Calculated properties

Compound	Space group	Method	Result
δ-TiH2	Fm-3m	r2SCAN	N(E) within ~0.2 eV of E_F 0.553 states/eV per atom; Fermi velocity averaged over the Fermi surface 1.975 10⁵ m/s; direction-averaged Drude plasma frequency 2.954 eV; product of resistivity and electron mean free path, averaged over directions 10.86 10⁻¹⁶ Ω m²
Li4Mg3ZnAs4	P-43m	PET-OMAD-S (machine-learned potential)	Voigt–Reuss–Hill shear modulus 34.68 GPa; Hill Young's modulus E_H 83.25 GPa; largest normal-mode wavenumber at the simulation cell's Brillouin-zone center 391.8 cm-1; enthalpy of mixing ΔH_mix from the F-43m end members LiZnAs and LiMgAs 11.08 meV/atom; ν_VRH 0.200; polycrystalline longitudinal sound velocity 5.195 km/s